First-principles data

Within revTPSS, AlB2-type ScB$_2$ (P6/mmm, no. 191) is found to have an average DOS within approximately ±0.2 eV of the Fermi level of 0.304 states/eV per atom and an average Fermi velocity of 6.218 10⁵ m/s.

Within PET-MAD-S 1.6+D3(BJ) (machine-learned potential), Sb$_2$S$_2$Se (R$\bar{3}$m, no. 166) is found to have a C$_{44}$ of 22.32 GPa and a Hill-averaged Poisson ratio of 0.264.

AlB2-type PuB$_2$ (+3% uniaxial strain along [0001], other dimensions held) was studied in v2-sregTM (remark: not the ground state), where its average DOS within approximately ±0.2 eV of the Fermi level equals 1.112 states/eV per atom, its average Fermi velocity equals 1.926 10⁵ m/s, its spin polarization near E$_F$ equals 61.88 % and its maximum site-projected spin moment equals 4.000 μ_B.

Within HSEsol, ordered CoGa$_{0.75}$Al$_{0.25}$ (R$\bar{3}$m, no. 166) (at 1.5 GPa) is found to have a volume of 11.0 Å^3/atom.

PtGa (Pm$\bar{3}$m, no. 221) was studied in HSE06, where its average DOS within approximately ±0.2 eV of the Fermi level equals 0.310 states/eV per atom and its average Fermi velocity equals 11.21 10⁵ m/s.

HfAlNbN3 (#164) (P-3m1 atomic arrangement with 0% mixed pairs) was studied in HSE06 (remark: doubtful: it includes the strain energy of another functional's geometry), where its enthalpy of formation equals -1.29 eV/atom.

Pb$_2$SnZnSe$_4$ (P4/mmm, no. 123) was studied in PET-MAD-S 1.6 (machine-learned potential), where its C$_{44}$ equals 13.56 GPa, its Hill-averaged Poisson ratio equals 0.288, its longitudinal sound speed in the polycrystalline material equals 3.348 km/s, its transverse acoustic velocity v$_T$ in polycrystalline form equals 1.826 km/s and its elastic Debye temperature θ$_D$ equals 202.5 K.

Sc$_6$BC (P2/m, no. 10) (-1.6% biaxial strain in the (001) plane) was studied in r2SCAN, where its average DOS within approximately ±0.2 eV of the Fermi level equals 1.012 states/eV per atom, its strain energy equals 5.939 meV per atom and its mean in-plane normal stress in the tension-positive convention equals -2.857 GPa.

Within PET-MAD-S 1.6 (machine-learned potential), B$_5$N$_4$P (Imm2, no. 44) is found to have a volume of 6.9 Å^3/atom.

Within PBEsol, Mg$_2$GeSiO$_6$ (Cc, no. 9) is found to have an ε$_s$ of 8.2.

MoSnSSe$_3$ (Cm, no. 8) was studied in optB88-vdW, where its average DOS within approximately ±0.2 eV of the Fermi level equals 0.377 states/eV per atom.

YNaGe$_2$S$_4$ (P2/m, no. 10) was studied in PET-MAD-S 1.6 (machine-learned potential), where its min. optical phonon freq. at Γ (imag. as negative) equals -87.73 cm^-1.